compound, space group, system, method, remark, result, expt.
BaY2O4, "Cmcm, no. 63", -, DFT-PBEsol, -, softest optical mode frequency at q = 0 (negative if unstable) 57.50 1/cm; mean electronic dielectric constant ε_∞ 4.373; long-wavelength refractive index n_∞ averaged over polarisation directions 2.091, -
bismuthinite (Bi2S3), Pnma, +1.2% shear strain between [010] and [100], r2SCAN+D3(BJ), -, softest optical mode frequency at q = 0 (negative if unstable) 18.77 1/cm, -
Zr2VB4, "Immm, no. 71", "+2.4% biaxial strain in the (001) plane, other dimensions held", PET-OMAD-S (machine-learned potential), -, softest optical mode frequency at q = 0 (negative if unstable) 179.2 1/cm, -
Cd3Ga2, "P-3m1, no. 164", -, DFT (LDA), without LO-TO splitting, highest Γ-point phonon frequency 145 1/cm, -
Sn3PtS4Se2Te2, Cm, -, r2SCAN+D3(BJ), -, formation energy per atom -0.42 eV per atom, -
AcAg2BS4, "I222, no. 23", -1.2% uniaxial strain along [100], DFT-PBEsol, -, cell volume per atom 19.3 Å3/atom, -
TiAlN2, "I4_1/amd, no. 141", -, PET-OMat-S (machine-learned potential), -, Voigt–Reuss–Hill shear modulus 160.8 GPa; Young's modulus (Voigt–Reuss–Hill average) 395.4 GPa; single-crystal elastic constant C11 458.5 GPa; single-crystal elastic constant C12 145.7 GPa; single-crystal elastic constant C13 125.2 GPa; single-crystal elastic constant C33 484.2 GPa, "Ti0.5Al0.5N (alloy): Young's modulus = 450 GPa (film, approximate, sputtered coating, residual stress -1.5 GPa)"
Ni2Cu3Al3, "P-62m, no. 189", -, DFT-PBEsol, -, compression modulus 152 GPa, -
BeCuGaSe3, "Cm, no. 8", -, DFT-r2SCAN, doubtful, hole eff. mass (directional harmonic avg.) 0.876 mₑ, -
NbO2, R3m, -, r2SCAN+D3(BJ), -, electronic density of states near the Fermi level (within about 0.4 eV) 0.597 states/eV per atom, -
Fr2NaTl3Cl6, Amm2, -, r2SCAN+rVV10, -, electron band mass 0.60 mₑ, -
C2INO, P-1, at 2 GPa, r2SCAN+D3(BJ), -, softest optical mode frequency at q = 0 (negative if unstable) 43.84 1/cm, -